| Crystal | Space group | System | Theory | Result |
|---|---|---|---|---|
| CuAu-ordered GaInSb2 | P-4m2, no. 115 | - | LDA | lowest optical phonon at the zone centre (negative if imaginary) 43.05 cm⁻¹ |
| KMgH3 | Pm-3m | +0.75% biaxial strain in the (001) plane | PBEsol | lowest optical phonon at the zone centre (negative if imaginary) 186.0 cm⁻¹ |
| Nb2O10TaV | Pm, no. 6 | - | PET-OMAD-S+D3(BJ) (machine-learned potential) | lowest optical phonon at the zone centre (negative if imaginary) -47.03 cm⁻¹ |
| lanthanum lutetium oxide | P2_1/m, no. 11 | - | MACE-MPA-0+D3(BJ) (machine-learned potential) | lowest optical phonon at the zone centre (negative if imaginary) 75.08 cm⁻¹ |
| C | Fd-3m | +1% biaxial strain in the (111) plane | AIREBO (force field) | lowest optical phonon at the zone centre (negative if imaginary) 1583 cm⁻¹ |
| lithium hydride | Fm-3m, no. 225 | -1.5% strain applied along the [110] axis | LDA | lowest optical phonon at the zone centre (negative if imaginary) 645.8 cm⁻¹ |
| GaInO4Zn | R3m, no. 160 | - | SevenNet-0 (machine-learned potential) | lowest optical phonon at the zone centre (negative if imaginary) 81.70 cm⁻¹ |
| GaInSe2 | - | atomically thin sheet, +4.8% in-plane biaxial strain | PBEsol | lowest optical phonon at the zone centre (negative if imaginary) 42.85 cm⁻¹ |
| yttrium orthotantalate | Cmmm, no. 65 | - | SevenNet-l3i5 (machine-learned potential) | lowest optical phonon at the zone centre (negative if imaginary) -132.8 cm⁻¹ |
| lead(II) selenide | - | atomically thin sheet | PW91 | lowest optical phonon at the zone centre (negative if imaginary) 34.80 cm⁻¹ |
| sodium indate | R-3m, no. 166 | - | MACE-MPA-0 (machine-learned potential) | lowest optical phonon at the zone centre (negative if imaginary) -102.2 cm⁻¹ |
| CaFNSr | R3m, no. 160 | - | PBEsol | lowest optical phonon at the zone centre (negative if imaginary) 123.7 cm⁻¹; mean electronic relative permittivity 4.628; long-wavelength refractive index (mean over directions) 2.151 |
| beta-tin elemental silicon | - | - | GFN1-xTB (tight binding) | lowest optical phonon at the zone centre (negative if imaginary) 134.0 cm⁻¹ |
| AgAuCl2 | R-3m, no. 166 | - | PET-MAD-S 1.6 (machine-learned potential) | lowest optical phonon at the zone centre (negative if imaginary) -85.06 cm⁻¹ |
| AsIn2P | P-4m2, no. 115 | - | PET-OMAD-S (machine-learned potential) | lowest optical phonon at the zone centre (negative if imaginary) 57.73 cm⁻¹ |
| full-Heusler Co2MnSi | - | - | SevenNet-l3i5 (machine-learned potential) | lowest optical phonon at the zone centre (negative if imaginary) 170.2 cm⁻¹ |